* three-N-backbonded Ga dangling bond plus SH near the interface between SiO2 and the polar faces of GaN, distance from interface 1 0.7 Å, within GaN, (0001) Ga-face in contact with SiO2: HSE06 (remark: one site in one model; a metastable level; a lower structure may be missing; the passivant also bonds to other atoms; a nearby site is lower; a lower state of another sort isn't counted; its depth differs with its charge; this method missed its lab check) E(+2/+1) − E_V, with E_V of GaN 1.57 eV, E(+1/0) − E_V, with E_V of GaN 0.58 eV
* Re (0001) surface, no adsorbates, etch step CH3F(g) → CH3 (on 3 Re) + F (on 3 Re) (CH3F breaking its C-F bond), surface unit cell of 1.05 nm²: transition-state theory on rev-vdW-DF2//r²SCAN+rVV10 (remark: not checked against measurements) log10(rate/s⁻¹) per free site, from the gas at 1 Torr and 25 °C -10.3, log10(rate/s⁻¹) per free site, from the gas at 1 Torr and 250 °C -4.2, log10(rate/s⁻¹) per free site, from the gas at 1 Torr and 600 °C -0.7, log10 of the surface reaction rate constant in s⁻¹ at 25 °C, from the adsorbed state -3.9, log10 of the surface reaction rate constant in s⁻¹ at 250 °C, from the adsorbed state 3.7, log10 of the surface reaction rate constant in s⁻¹ at 600 °C, from the adsorbed state 7.8
* amorphous 3:2:1 indium-gallium-zinc oxide, H atom (of a hydroxyl; nearest O at 0.965 and 2.20 Å; its O has Zn at 2.01 Å (which has 5 O), Zn at 2.09 Å (6 O), Zn at 2.40 Å (6 O)) at interstitial H (charge -1; as a hydroxyl; nearest metals Zn at 2.4 Å, Zn at 2.6 Å, Ga at 2.7 Å, In at 2.7 Å and In at 3.0 Å): r2SCAN (remark: such values missed their lab check, which had only other elements; a learned potential made the glass; metals trap two of the electrons, and in HSE06 such forms are almost never as stable as charge +1; includes a lasting rearrangement of the glass) nuclear quadrupole coupling constant C_Q of ²H 0.297 MHz, electric-field-gradient (EFG) asymmetry η 0.04
* Ge atom occupying an Ti site in amorphous TiB2, unweighted average over sites: r2SCAN (remark: not checked against measurements; a learned potential made the glass) E_sub (vs. bulk Ge and bulk Ti) 3.82 eV
* atomic H adsorbed on δ-Ni2Si(100) (indexed with b < a < c, Ni termination) pre-dosed to 13.4 Si per nm², 1.05 nm² surface supercell: RPBE//rev-vdW-DF2 (remark: the same calculation in rev-vdW-DF2 missed its lab check on clean surfaces; the surface itself rearranges) ΔE_f (vs. H2(g)) -0.63 eV, change in adsorption energy relative to the clean surface (positive = weaker binding) -0.45 eV
* ordered ZnSe0.25S0.75 (P-43m, #215), Br_Se defect, ordered phase of the alloy: DD-RSH-CAM (remark: this method missed its lab check) max. stable charge state q 1 e, lower limit of the stable charge states 0.00 e
* monolayer SnGeS2 in the SnS structure, Ge and S on top, Sn and S at the bottom, with the polar displacement turned along the zigzag axis, on the polar form's lattice: LDA (remark: not checked against measurements) energy referenced to the polar state 63.68 meV per 4-atom cell
* Si36O75H6 model of amorphous SiO2 with a 1:6 OH-to-Si ratio, reaction Si-O + CH3OH → Si-OCH3 + H-O of one molecule with one Si-O bond, one representative site, d(Si–O) = 1.61 Å, ∠Si–O–Si = 156°, attacked Si bound to 4 O, leaving O to 2 Si: transition-state theory on r²SCAN+rVV10 (remark: not checked against measurements; the glass is a bond-switching model; may be several orders of magnitude too high; no tunnelling or back reaction) log10 of the rate constant in s⁻¹ from the pre-reaction complex at 25 °C -19.6, log₁₀ k_eff (effective rate per bond in s⁻¹, equilibrium with 1 bar gas, 25 °C) -21.1
* ordered Ga0.875Al0.125As (F-43m, #216), Cu_Al defect, ordered phase of the alloy: r²SCAN with HSE06 band edges (remark: a further charge may be stable; this method missed its lab check) max. stable charge state q 0.00 e, lower limit of the stable charge states -2 e
* α-cristobalite SiO2(101) surface with 4.9 single silanol groups per nm², band of the Si-O stretch of OH bonded to Si (mixed with the bend of OH bonded to Si; motion of the slab's own bonds; one mode per cell) at the reacting site before the step O-Hf(OMe)3* → O-HfH(OMe)2* + H2C=O (earlier: Hf(OMe)4 monomer binds at O-H and loses OMe as MeOH), 1.6 nm² supercell: rev-vdW-DF2 (remark: not checked against measurements) I_IR per cell (E ⊥ surface) 0.0 km/mol
* loss of one O atom from adsorbed N2O to the Rh(111) surface, leaving N2* and O*, at a CO precoverage of 9.9 per nm², 1.01 nm² surface supercell: optB88-vdW//rev-vdW-DF2 (remark: the same calculation in rev-vdW-DF2 missed its lab check on clean surfaces' barriers; the saddle is mainly another motion than the bond's breaking) energy barrier for the surface reaction from the adsorbed initial state 0.86 eV, E_a,rev (from separately adsorbed products) 2.74 eV, transition-state level on the energy profile, with the gas-phase reactant as zero 0.27 eV, ΔΔE_TS (covered − clean, each vs. gas phase) 0.74 eV
* 4H-SiC, Va_Si-C_Si complex, at the h site of Si and the k site of Si, spin moment 3 μB in charge state -1 and 2 μB in charge state -2: DD-r²SCAN (remark: the spin is unsure; the carrier changes its orbital on the way; such barriers missed their lab check, and real ones can be far lower) activation barrier for capture of an electron at charge -1, Marcus model 0.27 eV
* vanadium on In's site in free-standing monolayer InSe: rev-vdW-DF2 (remark: such values missed their lab check) (+1/0) charge transition level above the VBM 0.22 eV, (+1/0) charge transition level below the CBM 1.24 eV, (+1/0) charge transition level relative to the vacuum level -5.94 eV, (0/−1) charge transition level above the VBM 1.75 eV, (0/−1) charge transition level below the CBM -0.29 eV, (0/-1) charge transition level relative to the vacuum level -4.41 eV
* amorphous In-Zn oxide (In:Zn = 1:1), In atom (bonded to 6 O; to 5 O without the defect; 2.84 Å from the defect) at interstitial H (charge +1; as a hydroxyl; nearest metals In at 2.6 Å, In at 2.7 Å, In at 2.8 Å, Zn at 3.0 Å and In at 3.1 Å): HSE06 on r²SCAN geometries (remark: such values missed their lab check, which had only other elements; a learned potential made the glass) ¹¹⁵In quadrupolar coupling constant C_Q -194 MHz
* wurtzite GaN co-doped with Be (16.7% of cation sites) and Hf (16.7% of cation sites), no applied stress, one SQS realization with cell contents Ga32Be8Hf8N48, uniformly poled (one domain): r²SCAN+rVV10 (remark: this method missed its lab check) piezoelectric strain coefficient d33 10.1 pm/V, piezoelectric strain coefficient d31 -4.0 pm/V, piezoelectric strain coefficient d15 -2.2 pm/V, substrate-clamped piezoelectric response d33,f along c 6.66 pm/V
* amorphous In-Ga-Zn oxide (In:Ga:Zn = 1:3:6), Zn atom (bonded to 4 O; 2.85 Å from the defect) at interstitial H (charge +1; as a hydroxyl; nearest metals Zn at 2.3 Å, Zn at 2.4 Å, Zn at 2.5 Å, Ga at 2.8 Å and Zn at 2.8 Å): r2SCAN (remark: such values missed their lab check; a learned potential made the glass; the sign means little, as η is near 1) ⁶⁷Zn quadrupolar coupling constant C_Q 23.7 MHz, electric-field-gradient (EFG) asymmetry η 0.98
* P at the Σ17 (410)[001] symmetric tilt grain boundary in fcc Cu, substitutional at Cu site, 1.26 solute atoms/nm²: r²SCAN + Landauer transport (remark: this method missed its lab check on pure metals' clean boundaries; may not be converged) added area-specific resistance vs. the undoped boundary 0.104 fΩ m², ASR (area-specific resistance) 0.233 fΩ m², mean reflection coefficient for electrons 21.0 %, Landauer conductance per unit area 0.8981 ×10¹⁵ S/m²
* ordered Mg0.5Zn0.5Se (P-4m2, #115), Cr_Zn defect, ordered phase of the alloy: r²SCAN+rVV10 with HSE06 band edges (remark: less sure for a partly filled d or f shell; the host's gap may be too narrow; this method missed its lab check) (+1/0) charge transition level above the VBM 1.08 eV, (+1/0) charge transition level below the CBM 1.86 eV, (0/−1) charge transition level above the VBM 2.34 eV, (0/−1) charge transition level below the CBM 0.60 eV
* Mo(110) (clean), band of the symmetric Mo-N stretch of NH bonded to two Mo and N (mixed with the skeletal bend at NH bonded to two Mo and N; one mode per cell) at the reacting site after the step N2H4 → NHNH2* + H* (N2H4 dissociates at a bond to H), 1.1 nm² supercell: r²SCAN+rVV10 (remark: the product may have lower forms) average length of the stretching bonds 2.154 angstrom, longitudinal interatomic force constant (Cartesian IFC) of the bond 8.3 eV/Å², weight of the assigned motion in the band 54 %
* bare rutile SnO2(110), recoil ejection of Sn from the surface, single recoil event of 16.08 eV, Sn knocked outward at 0° to the surface normal, starting 1.59 Å below the highest atom, 5 Sn-O bonds to the substrate, 1.29 nm² supercell at 0 K: r²SCAN molecular dynamics outward normal displacement of Sn at t = 10.17 fs 0.51 angstrom, outward normal displacement of Sn at t = 21.6 fs 1.05 angstrom, outward normal displacement of Sn at t = 33.82 fs 1.58 angstrom, outward normal displacement of Sn at t = 44.66 fs 2.03 angstrom, outward normal displacement of Sn at t = 58.66 fs 2.57 angstrom, outward normal displacement of Sn at t = 71.81 fs 3.01 angstrom
* chlorinated α-Al2O3(0001) slab with a terminal Cl density of 5.1 nm⁻² and a bridging OH density of 5.1 nm⁻², surface O atom (bonded to 3 Al, and to Zn of the adsorbate; 2.7 Å below the adsorbate-free surface's top heavy atom; one of 2 alike) beside the adsorbed product of the step O-H* + ZnEt2 → O-ZnEt* + C2H6, adsorption density 0.73 nm⁻²: r²SCAN+rVV10 (remark: the product may have lower forms) d_min(O–Al) 1.79 angstrom, maximum bond distance r_max(O–Al) 1.98 angstrom, O–Zn(ads) bond length 2.14 angstrom
* gaseous hydrogen peroxide (H2O2), O atom (bonded to H and O; one of 2 alike), isolated, in vacuum: CCSD(T) with a fixed core hole on r²SCAN+rVV10 geometries ΔBE(O 1s) vs. gas-phase H2O (reference O bonded to 2 H) 1.02 eV
* InP, Va_P-Mg_In complex, charge +1, spin 1/2, about C3v symmetry, nucleus: P with 4 In at 2.55 to 2.56 Å, 6.31 Å from the atom with the most spin, mean of 6 alike: HSE06 (remark: this charge is never the stable one) atomic spin population (Voronoi partitioning) 0.004 electrons, site-projected net spin of s character (PAW sphere) 0.001 electrons, p-projected spin magnetization within the atom's PAW sphere 0.002 electrons
* TiSi2 (Cmcm), Co migration by the interstitial mechanism, axes a < c < b: r2SCAN Bader charge on Co at the saddle point -1.34 e, magnetic moment of Co at the transition state 0 μB, V_rel (saddle point) 20.4 Å³, minimum Co-Ti distance at the transition state 2.02 angstrom, minimum Co-Si distance at the transition state 2.06 angstrom